First-principles data

Crystal	Space group	Functional	Result
Sr2ZrHfO6	Amm2	DFT-PBE	longest distance from O to its first shell of neighbours 2.121 Å
wurtzite BeS	P63mc	DFT (r2SCAN)	mean electron mass 0.42 electron masses